DFT results

Crystal	System	Method	Remark	Result
surface reaction Rh(CH₂CHCH₂)₃* → Rh(CH₂CHCH₂)₂(CH₂CCH₂)* + H* on the Si-terminated MnP-type RhSi(011) surface (axes b < a < c)	-	optB88-vdW//rev-vdW-DF2	the same calculation in rev-vdW-DF2 missed its lab check	activation energy (Ea) relative to the adsorbed reactant state 0.93 eV; apparent activation barrier, referenced to the gas-phase reactant -0.49 eV
SiH₄ on a fluorinated monoclinic HfO₂(001) slab with 7.6 F in bridging sites per nm²	coverage 0.95 per nm², intact	RPBE-D3//r²SCAN+rVV10	not checked against measurements; one of several forms of this termination; the surface is metastable, as it has a lower form	energy of adsorption, negative when adsorption is favorable -0.33 eV
N_O in amorphous Ga-Zn oxide (Ga:Zn = 1:1)	at an O site originally bonded to Ga at 1.91 Å, Zn at 1.98 Å, Zn at 2.00 Å, Zn at 2.02 Å	r2SCAN	a learned potential made the glass; not checked against measurements, and a related check on crystals missed; a single hole may be bound too weakly; one site in one model	effective correlation energy U 0.08 eV
Sb substituting for Cu at the Σ5 (310)[001] symmetric tilt grain boundary in fcc Cu	one Sb atom per 0.20 nm² of boundary, pulled along its normal at 0 K with the lateral lattice held, 40-site bicrystal 3.6 Å across at its narrowest with boundaries 12 Å apart	RPBE	not checked against measurements	ideal tensile strength change Δσ_max/σ_max(clean GB) -10.9 %
electron-induced dipolar dissociation of gaseous RuCl₃(OH) into RuCl₃⁺ and OH⁻	-	PBE0-D3(BJ)//ωB97X-D3(BJ)	not checked against measurements	thermochemical threshold Eth(0 K) 10.41 eV
adatom on Ru(0001)	added Ru atom (originally bonded to 3 Ru) carrying 2 hfac, 1.57 nm² cell	r²SCAN+rVV10	-	Bader net atomic charge (NAC) of Ru 1.03 e; Q_Bader(ligands, total) -3.19 e; displacement of the Ru atom away from the surface 0.30 Å; smallest bond length linking the ruthenium atom to the surface 2.53 Å; remaining surface coordination of the Ru atom, ligands excluded 3
gaseous (1,3-cyclohexadiene)(methylcyclopentadienyl)iridium (Ir(MeCp)(chd))	C atom (bonded to H, 2 C and Ir; C-C 1.44 Å, C-Ir 2.18 Å; one of 2 alike), isolated molecule	r²SCAN on r²SCAN+rVV10 geometries	-	ground-state QTAIM charge of C -0.15 e; q_Bader(C) with the core hole (hole charge included) -1.19 e; spread of initial-state C 1s binding-energy shifts over like sites (maximum minus minimum) 0.08 eV
clean Mo(110) surface	reaction Mo(NMe2)4 → Mo(NMe2)3* + NMe2* (Mo(NMe2)4 = tetrakis(dimethylamido)molybdenum) at a full inhibitor layer of butanethiol (bound by BuSH → C4H9S* + ½ H2; 5.9 per nm²), 1.54 nm² cell, gas at 10 Pa	transition-state theory on optB88-vdW//r²SCAN+rVV10	not checked against measurements; a surface atom is drawn up, over an unknown barrier; from a constrained structure, not a true saddle; the final products' energy is unknown; with estimated vibrations	log10 of net reaction events per site per second at 150 °C, disregarding competing reactions -86.3; log10 of net reaction events per site per second at 250 °C, disregarding competing reactions -70.8; log10 of net reaction events per site per second at 350 °C, disregarding competing reactions -60.3